Calculated properties

Calculations on H2 adsorbed on Si(100)-(2×1), with one H on each dimer atom, carrying the product of RuO4 → RuO3* + O* (with further changes of bonds, opening one of the surface's Si-Si bonds, with one of its O inserted into a bond of the surface) (1.18 nm² cell, gas at 10 Pa) with transition-state theory on rev-vdW-DF2//r2SCAN+rVV10 (remark: not checked against measurements; the precursor's own reaction is doubtful; the reference surface relaxed to a lower form) yield a log10 of the fractional coverage of physisorbed or chemisorbed intact molecules in equilibrium with the gas at 250 °C, not counting reactions of -7.6. Calculations on the reaction Hf(NMe2)4 → HfC8H24N4(H)* (in which the surface's O-H bond parts, with what it took from the surface in brackets; Hf(NMe2)4 = tetrakis(dimethylamido)hafnium) at a full inhibitor layer of 1-hexyne (bound by BuCCH + OH* → C6H9* + H2O; 5.0 per nm²) on amorphous HfO2 with 6.7 OH/nm² (1.19 nm² cell) with r2SCAN+rVV10 (remark: an unconfirmed saddle; one patch of a glass that a learned potential made; the inhibitors move aside, over an unknown barrier) yield a reacting N···H separation at the transition state of 1.27 Å and a reacting O···H separation at the transition state of 1.29 Å.